Calculated properties

crystal; symmetry; method; remark; magnetic moment [Bohr magnetons per atom]
Ag7Te3S; R3m; r²SCAN+rVV10; -; 0.0
monoclinic cadmium tin iodide CdSnI4; No. 10; HSE06+D3; -; 0.0
orthorhombic La2YCo intermetallic; No. 62; r²SCAN; the magnetic order is undecided; 0.0
trigonal Ag8Al intermetallic; No. 162; r²SCAN; -; 0.0
orthorhombic Pb3GeO8; No. 71; r²SCAN; -; 0.0
hexagonal samarium nickel phosphide Sm2NiP2; No. 194; r²SCAN; 4f moments left out; 0.0
orthorhombic SrGa2B2O7; No. 63; r²SCANh; -; 0.0
Li4LaGe2; P42/mnm; r²SCAN; -; 0.0
ZnTe; F-43m; r²SCAN; -; 0.0
Ba2ZnMoO6; Fm-3m; r²SCAN+rVV10; -; 0.0
orthorhombic potassium sodium manganese oxide K2NaMnO4; No. 70; r²SCAN+U; the magnetic order is undecided; 0.0
tetragonal gallium tin telluride Ga2SnTe; No. 122; HSE; -; 0.0
Zn3In2S6; R3; r²SCAN+rVV10; -; 0.0
Ga5N3S3; Pmm2; r²SCAN+rVV10; -; 0.0
orthorhombic lutetium gallium nitride LuGaN2; No. 33; HSE; -; 0.0
α-CdSO4; No. 31; rev-vdW-DF2; -; 0.0
trigonal SrIn2Sn2 intermetallic; No. 164; r²SCAN+rVV10; -; 0.0
monoclinic Be2Ge2Sb3P; No. 5; r²SCAN+rVV10; -; 0.0
monoclinic strontium tungsten oxide SrW2O6; No. 12; HSE; -; 0.0
rhombohedral Sr2BN2Br; No. 166; HSE; -; 0.0
wurtzite ZnSe; P63mc; r²SCAN; -; 0.0
monoclinic Lu5GeS5; No. 12; r²SCAN; -; 0.0
Th3P4-type La3Se4; -; r²SCAN; -; 0.0
gamma-TaON; -; r²SCAN+rVV10; -; 0.0